Calculated properties

Within GGA-PBEsol, the band of the wag of NH2 bonded to Hf (mixed with the torsion of NH2 bonded to Hf; 3 modes per cell) at the reacting site after the step N-HfCl(NH2)2* + NH3 → N-Hf(NH2)3* + HCl (earlier: HfCl4 binds at N-H and loses Cl as HCl, then NH3 replaces the grafted group's Cl with NH2, releasing HCl (twice)) on (0001) surface of β-Si₃N₄ bearing 6.0 NH₂ and 6.0 NH per square nanometer (1.5 nm² surface cell) (remark: such values missed their lab check in r2SCAN+rVV10; the product may have lower forms; less sure, as it couples to atoms that were held) is found to have an intensity-weighted harmonic frequency ΣI_iω_i/ΣI_i of 452 cm⁻¹.

Within rev-vdW-DF2, an ordered monolayer of the thiol C12H10S (R-SH → RS* + ½ H2, R = biphenyl-4-yl) on clean Ir(111) single-crystal surface (4.49 × 10¹⁴ molecules/cm², 2 per cell) (remark: this kind of calculation missed its lab check) is found to have a ML thickness (top atom of uncoated substrate to top atom of film, leaving out H) of 9.5 Å.